Simulation summary

the first transition state in the aqueous cleavage of the Si-Si bond of Si(SiH3)3-SiH3 (a cluster model of silicon) by OH⁻ (3 further explicit waters, etchant at 1 mol/L, direct path with no adduct; at this point: Si-O forms, Si-Si breaks and H transfer) was studied in ωB97M-V/SMD//B3LYP-D4, where its Si-Si Wiberg bond order (bond to the leaving group) equals 0.88, its intrinsic atomic orbital charge on the central Si equals 0.01 e, its intrinsic atomic orbital charge on the leaving Si equals 0.25 e and its Si-O Wiberg bond order (forming bond) equals 0.15.